Calculated properties

* IrRh6In in P4/mmm: r²SCAN+SOC mean atomic volume 14.5 Å3/atom
* tungsten oxytetrabromide in I4, biaxially strained by -1.5% in the (001) plane: GLLB-SC hole effective mass (harmonic mean over directions) 0.801 m0
* SrRh6Sn3P in P-6m2: r2SCAN mean atomic volume 17.4 Å3/atom
* ScCuSeTe in R3m: SCAN+rVV10 mean atomic volume 26.5 Å3/atom